Simulation summary

Calculations on a (110)-oriented surface of tetragonal ZrScN2 [P4/nmm, No. 129] with r²SCAN yield a work function of 2.1 eV.